{"compound": "clean Co(0001)", "system": "reaction MoCl5 → MoCl4* + Cl* at a full inhibitor layer of trimethoxy(propyl)silane (bound by Si(nPr)(OMe)3 → SiC6H15O3* + ½ H2; 1.4 per nm²), less one molecule per cell,, 1.47 nm² supercell", "method": "r2SCAN+rVV10", "remark": "an unconfirmed saddle", "q_Bader of the reacting Co atom at the transition state [e]": -0.01, "q_Bader of the reacting Mo atom at the transition state [e]": 1.32, "q_Bader of the reacting Cl atom at the transition state [e]": -0.59}